Crystal	Symmetry	Case	Functional	Remark	Carbon-13 contact hyperfine coupling [MHz]	Anisotropic ¹³C HFC A<sub>aniso</sub> (A∥ = A<sub>iso</sub> + 2A_aniso) [MHz]
C	Fd-3m	Y on C's site, charge +2, spin 3/2, about C3v symmetry, nucleus: C with 3 C at 1.48 to 1.51 Å and 1 Y at 2.00 Å, with the most spin, mean of 3 alike	r2SCAN on HSE06 geometries	the ground state is unsure; in a test radical the isotropic part was over 25% off the all-electron value	53.0	23.3